{"compound": "HfTa4Nb", "space_group": "P-3m1", "method": "r2SCAN", "dip position in the reflection spectrum [nm]": 520, "reflectance at the dip [%]": 33}
{"compound": "ScIrZn2", "space_group": "I4/mmm", "method": "r2SCAN", "dip position in the reflection spectrum [nm]": 390, "reflectance at the dip [%]": 55}
{"compound": "TaFeB4", "space_group": "P6/mmm", "method": "r2SCAN", "dip position in the reflection spectrum [nm]": 580, "reflectance at the dip [%]": 51}
{"compound": "TaSnSb", "space_group": "Fddd", "method": "r2SCAN", "dip position in the reflection spectrum [nm]": 440, "reflectance at the dip [%]": 51}
{"compound": "SrCaAg", "space_group": "I4mm", "method": "r2SCAN", "dip position in the reflection spectrum [nm]": 460, "reflectance at the dip [%]": 47}
{"compound": "CaPtP", "space_group": "I41md", "method": "r2SCAN", "dip position in the reflection spectrum [nm]": 670, "reflectance at the dip [%]": 38}
{"compound": "Cu6InGa", "space_group": "Pmm2", "method": "r2SCAN", "dip position in the reflection spectrum [nm]": 480, "reflectance at the dip [%]": 33}
{"compound": "Mg6Zn5Al", "space_group": "Cmmm", "method": "r2SCAN", "dip position in the reflection spectrum [nm]": 580, "reflectance at the dip [%]": 75}
{"compound": "Ho4Rh7Ge6", "space_group": "Im-3m", "method": "r2SCAN", "dip position in the reflection spectrum [nm]": 440, "reflectance at the dip [%]": 44}
{"compound": "C14 FeBe2", "method": "r2SCAN", "dip position in the reflection spectrum [nm]": 490, "reflectance at the dip [%]": 52}
{"compound": "RhCuZnGa", "space_group": "Pmmm", "method": "r2SCAN", "dip position in the reflection spectrum [nm]": 520, "reflectance at the dip [%]": 35}
{"compound": "BaPt4Ge4", "space_group": "I4/m", "method": "r2SCAN", "dip position in the reflection spectrum [nm]": 740, "reflectance at the dip [%]": 45}
{"compound": "La7GeBi2N2", "space_group": "I4/mmm", "method": "r²SCAN+rVV10", "dip position in the reflection spectrum [nm]": 720, "reflectance at the dip [%]": 33}
{"compound": "Ca2Pd3CuSb4", "space_group": "P-4m2", "method": "r2SCAN", "dip position in the reflection spectrum [nm]": 540, "reflectance at the dip [%]": 25}
{"compound": "Y2RhZn", "space_group": "P4/mmm", "method": "r2SCAN", "dip position in the reflection spectrum [nm]": 540, "reflectance at the dip [%]": 41}
{"compound": "ScRh3", "space_group": "P63/mmc", "method": "r2SCAN", "dip position in the reflection spectrum [nm]": 400, "reflectance at the dip [%]": 55}
{"compound": "ScHfRuRh", "space_group": "P4mm", "method": "r2SCAN", "dip position in the reflection spectrum [nm]": 430, "reflectance at the dip [%]": 38}
{"compound": "TlNi2Se2", "space_group": "I4/mmm", "method": "r2SCAN", "dip position in the reflection spectrum [nm]": 620, "reflectance at the dip [%]": 31}
{"compound": "LaScAgAl", "space_group": "F-43m", "method": "r2SCAN", "dip position in the reflection spectrum [nm]": 570, "reflectance at the dip [%]": 41}